We ran GGA-PBEsol on Ca2Cu3O6 (P2/m) (remark: the magnetic order is undecided) and found that its net magnetization is 0.00 μB/atom.
When LaAu2Sb (P63/mmc) is calculated with r²SCAN, the crystal density is 11.18 g cm⁻³, the decomposition energy (negative if stable) is 22 meV per atom, the E_coh is 4.19 eV per atom and the density of states at the Fermi level is 0.19 per eV per atom.